DFT results

DFT (PBEsol) run on tetragonal ZrCrAu₈ (P4/m, No. 83), cell parameters taken from ZrTiAu₈ finished: theoretical E_g = 0.0 eV